At the scalar-relativistic MP2 level, a system of two uncharged Lu atoms in free space (state: lowest found, energy reference: free atoms) (remark: not checked against measurements) shows an interaction energy (1.1 Å apart) of 148.9 eV, an interaction energy (1.2 Å apart) of 92.61 eV, an interaction energy (1.3 Å apart) of 58.45 eV, an interaction energy (1.4 Å apart) of 37.13 eV, an interaction energy (2 Å apart) of 2.404 eV and an interaction energy (2.2 Å apart) of 0.892 eV.